GGA-PBEsol predicts that the (010) surface of Sc3InN4 in C2/m (4.8 Å film) has an average nearest-neighbour interatomic distance of 2.176 Å, a vertical distance between the film's topmost and bottommost nuclei of 3.281 Å and a minimum nearest-neighbour distance of 2.076 Å. GGA-PBE predicts that the (001) face of FeTi2S4 in C2/m (5.0 Å thick) (remark: doubtful) has a specific surface energy of 1.44 J/m^2.